CrCo3Ni [Cm] was studied in PBEsol (remark: doubtful), where its average volume per atom equals 10 Å3/atom.
Sc6YN7 [I4/mmm] was studied in PBEsol, where its average volume per atom equals 12 Å3/atom.